| Crystal | Space group | System | Method | Calculated band gap [eV] |
|---|---|---|---|---|
| PbCd2ZnSe4 | Pm | +2.4% biaxial strain in the (001) plane, other dimensions held | hybrid DFT (HSE06) | 1.11 |
| GaAlN2 | Pmc21 | -3% biaxial strain in the (001) plane | hybrid DFT (HSE06) | 4.59 |
| GaIrZr4 | I422 | - | hybrid DFT (HSE06) | 0.00 |
| HfO8Ti2Zr | Imm2 | - | DSH | 4.82 |
| AgLaOSe | P4/nmm | under uniaxial strain of -1% in the [001] direction | DFT (r2SCAN) | 1.68 |
| BaCaS3Zn | Cmcm | - | DD-r²SCANH+SOC | 3.80 |
| sodium ozonide (NaO3) | P2_1 | under 5 GPa | AM05 | 0.00 |
| AgCuHgSeSiTe3 | P1 | keeping the NaAgHgSiSeTe3 lattice | DFT (PBEsol) | 0.34 |